First-principles data

Crystal; System; Method; Remark; Result
near-interfacial V_O in model 2 of an amorphous SiO₂/InGaZnO₄ bilayer, both layers amorphous; 1.8 Å into the amorphous SiO2 from interface 1, total charge 0, reaction: Si-Si + a free H atom → Si• + H-Si, or a bridge of H; LC-ωPBE; "one path at one site in one model; may include a change elsewhere in the stack; not checked against measurements"; "forward barrier 0.07 eV; reverse barrier 2.65 eV; reaction energy (final less initial state) -2.58 eV"
SiO₂/Si(001) (model 3); Si dangling bond (backed by three Si, a centre of the Pb family) near the interface, 0.9 Å into the Si from interface 1, total charge 0, reaction: Si• + H2 → Si-H + H; LC-ωPBE; "one path at one site in one model; the released atom ends up bonded, not free; the same calculation in HSE06 missed its lab check"; "forward barrier 1.02 eV; reverse barrier 0.41 eV; reaction energy (final less initial state) 0.61 eV"
a-Al₂O₃/a-In₃GaZn₂O₈ interface with a nearby oxygen vacancy; 1.3 Å into the amorphous In3GaZn2O8 from interface 1, total charge +2, reaction: H in the O vacancy + H on a nearby anion → the vacancy + H2; r2SCAN; "one path at one site in one model; not checked against measurements"; "forward barrier 1.15 eV; reverse barrier 0.77 eV; reaction energy (final less initial state) 0.38 eV"
a C dangling bond (backed by three Si) near the interface of SiO2 on the polar faces of 4H-SiC; 0.8 Å into the 4H-SiC from interface 2, the C face, (000-1), of 4H-SiC against SiO2, total charge 0, reaction: C• + H2 → C-H + H; RPBE; "one path at one site in one model; the same calculation in HSE06 missed its lab check"; forward barrier 0.01 eV
a-HfO₂/a-In₂O₃ interface with a nearby oxygen vacancy; 0.6 Å into the amorphous In2O3 from interface 1, total charge 0, reaction: the O vacancy + H2 → 2 H on its cations; HSE06; "one path at one site in one model; not checked against measurements"; "forward barrier 1.18 eV; reverse barrier 1.11 eV; reaction energy (final less initial state) 0.08 eV"
SiO2 on Si0.75Ge0.25(110) strained to Si; Si dangling bond (backed by three Si, a centre of the Pb family) near the interface, 0.9 Å into the Si0.75Ge0.25 from interface 1, total charge +1, reaction: Si-H + H in a bond of the channel → bare Si + H2; HISS; "one path at one site in one model; the same calculation in HSE06 missed its lab check"; "forward barrier 1.09 eV; reverse barrier 0.62 eV; reaction energy (final less initial state) 0.46 eV"
normal O site near the interface of an amorphous HfO₂ film on amorphous In₃GaZn₂O₈; 0.7 Å into the amorphous In3GaZn2O8 from interface 2, total charge +1, reaction: O-H → H on another O, sought towards the channel's middle; HISS; "one path at one site in one model; not checked against measurements"; forward barrier 0.31 eV
an O vacancy near the interface of amorphous Al2O3 on amorphous InGaZnO4; 5.1 Å into the amorphous Al2O3 from interface 2, total charge 0, reaction: the O vacancy + H2 → 2 H on its cations; r2SCAN; "one path at one site in one model; not checked against measurements"; "forward barrier 0.57 eV; reverse barrier 1.66 eV; reaction energy (final less initial state) -1.09 eV"
O3≡Ge• dangling bond near the GeO₂/Ge(001) interface; 3.7 Å into the amorphous GeO2 from interface 2, total charge +1, reaction: Ge-H + H on an anion → bare Ge + H2; HSE06; "one path at one site in one model; not checked against measurements"; "forward barrier 1.49 eV; reverse barrier 0.04 eV; reaction energy (final less initial state) 1.44 eV"
Si dangling bond back-bonded to one Ge, one O and one Si near the interface of HfO₂/SiO₂ on Si₀.₅Ge₀.₅(001) pseudomorphically strained to Si; 0.7 Å into the Si0.5Ge0.5 from interface 1, the upper (001) face of Si0.5Ge0.5 against SiO2, total charge 0, reaction: Si• + H2O → Si-OH + H; r2SCAN; "one path at one site in one model; the released atom ends up bonded, not free; not checked against measurements"; forward barrier 1.94 eV
a Si dangling bond (backed by three Si) near the interface of HfSiO4 on Si(001); 0.6 Å into the Si from interface 1, the upper (001) face of Si against HfSiO4, total charge 0, reaction: Si• + H2O → Si-OH + H; HISS; "one path at one site in one model; the released atom ends up bonded, not free; an end point may not be fully relaxed; more than one step, with one saddle converged; the path dips below its start; the reactants have a lower arrangement; not checked against measurements"; forward barrier 0.92 eV
threefold-coordinated Si atom with one dangling bond and three Si neighbours, near the interface between HfO₂ and Si(001); 0.7 Å into the Si from interface 2, the lower (001) face of Si against HfO2, total charge 0, reaction: Si• + H2O → Si-OH + H; LC-ωPBE; "one path at one site in one model; the molecule starts bonded to another atom; the released atom ends up bonded, not free; an end point may not be fully relaxed; more than one step, with one saddle converged; not checked against measurements"; forward barrier 0.37 eV
regular Si-O bond near the interface of HfO2/SiO2 on Si0.75Ge0.25(001) strained to Si; 0.5 Å into the amorphous SiO2 from interface 1, the upper (001) face of Si0.75Ge0.25 against SiO2, total charge 0, reaction: Si-O + HF → Si-F + H-O; RPBE; "one path at one site in one model; not checked against measurements"; "forward barrier 1.00 eV; reverse barrier 0.41 eV; reaction energy (final less initial state) 0.58 eV"
a regular O atom near the interface of amorphous HfO2 on amorphous InGa3Zn2O8; 1.4 Å into the amorphous InGa3Zn2O8 from interface 1, total charge +1, reaction: O-H → H on another O, sought towards the channel's middle; HSE06; "one path at one site in one model; not checked against measurements"; forward barrier 0.13 eV
unsaturated Ga bond with As_2O back-bonds near the interface of Al₂O₃ on cation-terminated In₀.₅Ga₀.₅As(001); 0.5 Å into the In0.5Ga0.5As from interface 1, the upper cation-terminated (001) face of In0.5Ga0.5As against Al2O3, total charge +1, reaction: Ga-H + H on an anion → bare Ga + H2; r2SCAN; "one path at one site in one model; not checked against measurements"; "forward barrier 0.65 eV; reverse barrier 0.21 eV; reaction energy (final less initial state) 0.44 eV"
normal O site near the interface of an amorphous HfO₂ film on amorphous InGaZn₄O₇; 1.0 Å into the amorphous HfO2 from interface 1, total charge +1, reaction: O-H → H on another O, sought towards the channel's middle; HSE06; "one path at one site in one model; not checked against measurements"; "forward barrier 0.26 eV; reverse barrier 0.34 eV; reaction energy (final less initial state) -0.08 eV"
threefold-coordinated Si atom with one dangling bond and three Si neighbours, near the interface between Si₂N₂O and Si(001); 1.0 Å into the Si from interface 2, total charge 0, reaction: Si• + HF → Si-F + H; HISS; "one path at one site in one model; a route with other bond changes is lower; the released atom ends up bonded, not free; an end point may not be fully relaxed; not checked against measurements"; "forward barrier 1.19 eV; reverse barrier 1.75 eV"
a-ZrO₂/a-SiO₂ interface with a nearby oxygen vacancy; 1.5 Å into the amorphous SiO2 from interface 1, total charge +1, reaction: H in the O vacancy → the vacancy + H on a nearby anion; HISS; "one path at one site in one model; may include a change elsewhere in the stack; not checked against measurements"; "forward barrier 2.75 eV; reverse barrier 0.51 eV; reaction energy (final less initial state) 2.24 eV"
a-Al₂O₃/a-InGa₃Zn₂O₈ interface with a nearby oxygen vacancy; 0.8 Å into the amorphous InGa3Zn2O8 from interface 2, total charge +2, reaction: H in the O vacancy + H on a nearby anion → the vacancy + H2; r2SCAN; "one path at one site in one model; the reactants have a lower arrangement; not checked against measurements"; "forward barrier 0.58 eV; reaction energy (final less initial state) -0.54 eV"
N dangling bond (backed by two Al and one Ga) near the interface of Si₃N₄ on the polar faces of Al₀.₂₅Ga₀.₇₅N; 0.8 Å into the Al0.25Ga0.75N from interface 2, the N face, (000-1), of Al0.25Ga0.75N against Si3N4, total charge 0, reaction: N-H + H′2 → N-H′ + HH′; r2SCAN; "one path at one site in one model; an end point may not be fully relaxed; more than one step, with one saddle converged; not checked against measurements"; forward barrier 0.86 eV